Crystal	Space group	System	Theory	Remark	Result	observed
tetragonal NaGaGeO4	I-4, #82	-	DFT (PBEsol)	-	second-order elastic constant C13 38.50 GPa; second-order elastic constant C33 46.25 GPa; second-order elastic constant C44 31.08 GPa; VRH Poisson's ratio 0.294; speed of sound (longitudinal, polycrystalline) 4.499 km s⁻¹; vt (polycrystal) 2.429 km s⁻¹	-
triclinic C10H2F4O2S	P-1, #2	-	rVV10	-	lowest zone-center optical phonon frequency (negative if imaginary) 48.09 cm-1	-
triclinic C17H10N5O8Se4	P-1, #2	-	rMS-RPBEl	-	hole effective mass mh* harmonically averaged over directions 2.247 m_e	-
TaCoCu2Al4	P4/mmm	-	MS-PBEl	-	mean density of states in a window of roughly ±0.2 eV centred on EF 0.398 states/eV per atom; spin polarization P close to the Fermi level -8.00 %	-
trigonal CsNO2	P3_121, #152	-	DFT (PBEsol)	-	formation energy per atom -1.03 eV/atom	CsNO2 (Pm-3m): formation enthalpy -85 kcal/mol (298 K)
monoclinic Pb3SnSe4	C2/m, #12	at 1 GPa	hybrid DFT (HSE06)	-	theoretical Eg 0.40 eV	-
cubic Cs2LiFeCl6	Fm-3m, #225	-	TPSS	not the ground state	theoretical Eg 0.90 eV	-
tetragonal MgGa2SiN4	I-42m, #121	-	DFT (PBEsol)	-	second-order elastic constant C13 153.2 GPa; second-order elastic constant C33 234.5 GPa; second-order elastic constant C44 158.7 GPa; VRH Poisson's ratio 0.266; speed of sound (longitudinal, polycrystalline) 8.318 km s⁻¹; vt (polycrystal) 4.695 km s⁻¹	-
monoclinic Li2AgAsSeS3	Cm, #8	+1.2% biaxial strain in the (100) plane	MACE-MPA-0 (machine-learned potential)	-	elastic strain energy 1.083 meV/atom; average in-plane stress (tensile positive) 0.635 GPa	-
tetragonal NbTa2Fe3	P4/mmm, #123	-	DFT (r2SCAN)	-	vt (polycrystal) 2.526 km s⁻¹; θD from elastic constants 346.4 K	-
cubic ordered CuI0.75Cl0.25	P-43m, #215	-1% biaxial strain in the (001) plane	GLLB-SC	-	theoretical lowest direct bandgap 2.395 eV	-
tetragonal Ca3PbSe4	P4/mmm, #123	-	MACE-MPA-0 (machine-learned potential)	-	bulk modulus B 48 GPa	-
rhombohedral Ga5Al3N4Sb4	R3m, #160	-	SevenNet-0 (machine-learned potential)	-	formation energy per atom -0.20 eV/atom	-
SrCa3Mg4	P4/mmm	-	mBEEF	-	mean density of states in a window of roughly ±0.2 eV centred on EF 0.778 states/eV per atom	-
tetragonal HfMoNb	P4/nmm, #129	-	DFT (PBEsol)	-	mean density of states in a window of roughly ±0.2 eV centred on EF 1.245 states/eV per atom; Voigt–Reuss–Hill shear modulus 30.75 GPa; Young's modulus (Voigt–Reuss–Hill average) 86.73 GPa; second-order elastic constant C11 272.7 GPa; second-order elastic constant C12 115.2 GPa; second-order elastic constant C13 112.2 GPa	-
orthorhombic Ba3ZrTi2O9	Amm2, #38	-	DD-RSH-CAM	-	theoretical lowest direct bandgap 4.621 eV	-